Computed values

formula & symmetry & system & method & remark & result \\
\hline
wurtzite AlN(0001) sandwiched between short-circuited Ti-terminated TiB₂(0001) electrodes & - & 8 cation planes thick, AlB2-type TiB2 strained to fit the film, abrupt single-domain model, at the interface that the polarization points away from & r2SCAN+rVV10 & not checked against measurements & film–electrode spacing, measured from the outermost cations to the first electrode plane 2.27 Å; corrugation of the electrode plane nearest the film 0.00 Å; Bader charge per unit area of the electrode half nearer the interface 6.70 e/nm²; mean QTAIM charge of the outermost N atoms in the film -2.35 e; maximum height of the film's N atoms above its outermost cation plane 0.64 Å \\
bare amorphous InGaZnO4 & - & C atom (in CH3; bonded to 3 H, and to In of the surface) of reacted AlMe3 (split into C2H6Al (on O and Zn) and CH3 (on In)), coverage 0.86 per nm² & HSE06 ΔSCF on r2SCAN+rVV10 geometries & its lab check passed, but had no case like this; one small patch, and a learned potential made the glass; other products may be lower & C 1s binding energy (referenced to the vacuum level of the adsorbate-free surface, calibrated to one measured line) 289.56 eV \\
V_O in a-In-Ga-Zn-O (In:Ga:Zn = 1:3:6) & - & 154-atom model no. 4 & r2SCAN + transition-state theory & a learned potential made the glass; not checked against measurements; corrected for the glass's own relaxation & log₁₀(D / cm² s⁻¹) in charge state +2 at 100 °C -15.2; log₁₀(D / cm² s⁻¹) in charge state +2 at 200 °C -12.2; log₁₀(D / cm² s⁻¹) in charge state +2 at 300 °C -10.2; log₁₀(D / cm² s⁻¹) in charge state +2 at 400 °C -8.9 \\
the gas-phase dissociative ionization e⁻ + MoHCl3 → MoHCl2 + Cl⁺ + 2 e⁻ & - & - & r2SCAN-D4//ωB97X-D3(BJ) & not checked against measurements & Eth (thermochemical, 0 K) 17.09 eV \\
m-HfO₂(001)/a-SiO₂ heterostructure & - & O vacancy (charge 0; 0.5 Å into the monoclinic HfO2 from the interface; nearest its centre are Si at 1.7 Å, Hf at 2.1 Å and O at 2.4 Å) in a stack & PBEsol on HSE06 geometries & atoms' shifts narrowly missed their lab check; one small model of the interface & defect-induced chemical shift of the oxygen 1s binding energy (initial state, one atom, higher-valued of 2 environments at 2.7 Å from the defect centre) 0.13 eV; O 1s ΔBE due to the defect (initial state, single atom, r = 2.8 Å from the defect centre) -0.01 eV; Si 2p ΔBE due to the defect (initial state, single atom, r = 2.9 Å from the defect centre) -0.22 eV; initial-state O 1s core-electron binding energy shift (ΔCEBE) induced by the defect on one atom lying 2.9 Å from its centre, the lower in value of 2 classes at that radius -0.08 eV; defect-induced chemical shift of the oxygen 1s binding energy (initial state, one atom, higher-valued of 2 environments at 2.9 Å from the defect centre) 0.13 eV; O 1s ΔBE due to the defect (initial state, single atom, r = 3.0 Å from the defect centre) 0.11 eV \\
monoclinic HfO₂ & - & point defect Bᵢ, charge +2, spin 1/2, about C1 symmetry, nucleus: O with 1 B at 1.44 Å and 3 Hf at 2.15 to 2.26 Å, 1.44 Å from the atom with the most spin & r2SCAN on HSE06 geometries & this charge is never the stable one; in a test radical the isotropic part was over 25% off the all-electron value & a_iso(¹⁷O) -39.6 MHz; b(¹⁷O) in A∥ = a + 2b -10.9 MHz \\
a-SiC:H with 42 at.% H (modeled as Si₄₀C₄₄H₆₀) & - & one CH4 molecule, at the transition state in the bottleneck of one cell, centered 1.1 Å from the nearest atom of the unperturbed glass, shortest contact H···H 1.73 Å & r2SCAN+rVV10 & the glass is a bond-switching model & 7th highest harmonic frequency of the guest (host atoms fixed) 1370 cm^-1; 8th highest harmonic frequency of the guest (host atoms fixed) 1340 cm^-1; 9th highest harmonic frequency of the guest (host atoms fixed) 1330 cm^-1; 10th highest harmonic frequency of the guest (host atoms fixed) 740 cm^-1; 11th highest harmonic frequency of the guest (host atoms fixed) 500 cm^-1; 12th highest harmonic frequency of the guest (host atoms fixed) 430 cm^-1 \\
bond scission of adsorbed AlI₂ that gives AlI* and I* on molybdenum (321) & - & - & RPBE//rev-vdW-DF2 & a bond is so stretched that an adsorbate may be little more than its pieces; no saddle, as the path falls straight to the products & barrier along the proposed path, relative to the adsorbed reactant 0.02 eV \\
P at the Σ5 (210)[001] symmetric tilt grain boundary in fcc Rh & - & interstitial, 1.24 solute atoms per nm² & DFT (r2SCAN) & - & minimum P-Rh internuclear distance 2.23 Å; QTAIM (Bader) atomic charge of the P solute 0.11 e; normal expansion relative to the clean grain boundary 0.10 Å \\
gas-phase oxidative addition IrCp(CO) + NH3 → IrH(NH2)Cp(CO) & - & - & ωB97X-D3(BJ) & - & entropy change of the reaction at 298 K and 1 bar -162.7 J/(mol K); ZPE contribution to the enthalpy of reaction 5.4 kJ mol⁻¹ \\
Al1 Pb3 Zr5 & P6₃/mcm, #193 & cell and coordinates from the r²SCAN meta-GGA & PBEsol + Boltzmann transport with a constant relaxation time & the same calculation in r2SCAN missed its lab check on Hall coefficients for a constant mean free path; the mean Hall coefficient's sign depends on the scattering that is assumed; so anisotropic that a polycrystal's value can lie far from the mean & low-field ordinary Hall constant at 295 K for a field applied along the a direction (positive if hole-like) -2.27 ×10⁻¹⁰ m³/C; normal Hall coefficient at 295 K in a weak magnetic field parallel to c (negative for n-type conduction) 10.5 ×10⁻¹⁰ m³/C; ordinary Hall effect (OHE) coefficient averaged over orientations at 295 K (weak field, negative for electrons) 1.98 ×10⁻¹⁰ m³/C \\
MoCl₅(ads) on bare monoclinic-phase ZrO₂(1̄11) & - & adsorbed without dissociation, 0.75/nm² & rev-vdW-DF2//r2SCAN+rVV10 & not checked against measurements; at best metastable, as a reacted form is lower in r2SCAN+rVV10 & ΔE_ads (negative means binding) -3.02 eV \\